Task: estimate the r2SCAN+rVV10 result for Rb2TeI2Br4 (space group I4/m, no. 87).
Answer: volume 37.0 Å³/atom

Task: estimate the r2SCAN+rVV10 result for Sm2Te5 (space group Cmcm, no. 63).
Answer: volume 30.3 Å³/atom

Task: estimate the r2SCAN meta-GGA result for Sc2ZrInO (space group P4/mmm, no. 123).
Answer: volume 17.7 Å³/atom

Q: What does r2SCAN+U give for Na2WF6 (space group P42/mnm)?
A: The volume is 14.1 Å³/atom.